Formula, Case, Method, Lowest Nb–O(carboxyl) Wiberg bond index, Highest Wiberg bond index for coordination of the ligand's carboxyl oxygen to niobium, Wiberg bond index between Nb and the amine N of the ligand, Nb–O(oxo) Wiberg bond order, min. Nb–O(hydroxo) Wiberg bond order (WBO), Highest WBI among the Nb–OH bonds
[NbO(C2H4NO2)(C2H5NO2)(OH)2] in aqueous solution, "distorted octahedral, singlet, ligand bound by 1 amine N and 2 carboxyl O, protonated at amine N; ligand, in any protonation state: glycinate", ωB97M-V/SMD//B3LYP-D4 with no outer waters, 0.27, 0.48, 0.34, 1.84, 0.74, 0.87